{"formula": "MgAl2O4 spinel", "sg": "Fd-3m", "xc": "PBE0", "remark": "the highest of several", "LO phonon at Γ [cm⁻¹]": 861}
{"formula": "matlockite-type bismuth oxide bromide", "xc": "r2SCANh", "remark": "the highest of several in any direction", "LO phonon at Γ [cm⁻¹]": 536}
{"formula": "α-KLuW", "xc": "PBE+D3", "remark": "the highest of several in any direction", "LO phonon at Γ [cm⁻¹]": 916}
{"formula": "titanium trisulfide", "sg": "P2_1/m", "xc": "hybrid DFT (HSE06)", "remark": "the highest of several in any direction", "LO phonon at Γ [cm⁻¹]": 592}
{"formula": "chalcopyrite cadmium silicon phosphide", "xc": "DFT (r2SCAN)", "remark": "the highest of several in any direction", "LO phonon at Γ [cm⁻¹]": 503}
{"formula": "RbFeMo2O8", "sg": "P-3m1", "xc": "r2SCAN+U", "remark": "the highest of several in any direction; with HSE06's ε∞", "LO phonon at Γ [cm⁻¹]": 972}
{"formula": "bismuth telluride iodide", "sg": "P3m1", "xc": "RPBE", "remark": "it relaxed far from the starting structure; the highest of several in any direction", "LO phonon at Γ [cm⁻¹]": 142}
{"formula": "spinel zinc cobaltite", "xc": "r2SCAN+rVV10", "remark": "the highest of several", "LO phonon at Γ [cm⁻¹]": 708}
{"formula": "rutile MnF2", "sg": "P42/mnm", "xc": "RPBE", "remark": "the highest of several in any direction", "LO phonon at Γ [cm⁻¹]": 428}
{"formula": "rock-salt EuS", "sg": "Fm-3m", "measured": "zone-centre LO phonon 278 cm⁻¹ (cubic, 2 K, IR measurement)", "xc": "r2SCAN+rVV10", "remark": "the same as its TO mode, since it is a metal in this method", "LO phonon at Γ [cm⁻¹]": 206}
{"formula": "sodium trititanate", "sg": "P2_1/m", "xc": "DFT-PBE", "remark": "the highest of several in any direction", "LO phonon at Γ [cm⁻¹]": 911}
{"formula": "C12A7", "sg": "I-4", "xc": "HSE06+D3", "remark": "the highest of several in any direction", "LO phonon at Γ [cm⁻¹]": 956}
{"formula": "rock-salt AgF", "sg": "Fm-3m", "measured": "zone-centre LO phonon 9.6 THz (NaCl structure)", "xc": "r2SCAN+rVV10", "remark": "the same as its TO mode, since it is a metal in this method", "LO phonon at Γ [cm⁻¹]": 206}
{"formula": "cubic CABB", "xc": "B3LYP", "remark": "the highest of several", "LO phonon at Γ [cm⁻¹]": 160}
{"formula": "ZrSnS3", "sg": "Pnma", "xc": "r2SCANh", "remark": "the highest of several in any direction", "LO phonon at Γ [cm⁻¹]": 341}
{"formula": "delafossite LaCuO2", "xc": "r2SCAN+D4", "remark": "the highest of several in any direction", "LO phonon at Γ [cm⁻¹]": 705}
{"formula": "pyrochlore yttrium dititanate", "xc": "DFT (r2SCAN)", "remark": "the highest of several", "LO phonon at Γ [cm⁻¹]": 730}
{"formula": "delafossite copper indium oxide", "xc": "DFT-PBE", "remark": "the highest of several in any direction", "LO phonon at Γ [cm⁻¹]": 665}
{"formula": "rutile stannic oxide", "xc": "PBE0", "remark": "the highest of several in any direction", "LO phonon at Γ [cm⁻¹]": 756}
{"formula": "rhombohedral bismuth(III) telluride", "xc": "B3LYP", "remark": "it relaxed far from the starting structure; the highest of several in any direction", "LO phonon at Γ [cm⁻¹]": 139}
{"formula": "monoclinic nickel(II) tungstate", "xc": "PBE0", "remark": "the highest of several in any direction", "LO phonon at Γ [cm⁻¹]": 925}
{"formula": "LiV3O8", "sg": "P21/m", "xc": "r2SCAN0", "remark": "the highest of several in any direction", "LO phonon at Γ [cm⁻¹]": 1140}
{"formula": "cubic spinel cadmium chromite", "xc": "r2SCAN+D3", "remark": "the highest of several; with HSE06's ε∞", "LO phonon at Γ [cm⁻¹]": 694}
{"formula": "alpha-KHF2", "sg": "I4/mcm", "xc": "RPBE", "remark": "the highest of several in any direction", "LO phonon at Γ [cm⁻¹]": 1620}
{"formula": "rutile magnesium fluoride", "sg": "P4_2/mnm", "xc": "RPBE", "remark": "the highest of several in any direction", "LO phonon at Γ [cm⁻¹]": 572}
{"formula": "calcite-type ferric borate", "sg": "R-3c", "xc": "revPBE", "remark": "the highest of several in any direction", "LO phonon at Γ [cm⁻¹]": 1238}
{"formula": "beta-potassium sulphate", "xc": "PBE0", "remark": "the highest of several in any direction", "LO phonon at Γ [cm⁻¹]": 1219}
{"formula": "Li2GeO3", "sg": "Cmc21", "xc": "DFT-PBE", "remark": "the highest of several in any direction", "LO phonon at Γ [cm⁻¹]": 853}
{"formula": "cubic silicon pyrophosphate", "sg": "Pa-3", "xc": "PBE+D3", "remark": "the highest of several", "LO phonon at Γ [cm⁻¹]": 1305}
{"formula": "2H-tungsten diselenide", "xc": "r2SCANh", "remark": "the highest of several in any direction", "LO phonon at Γ [cm⁻¹]": 314}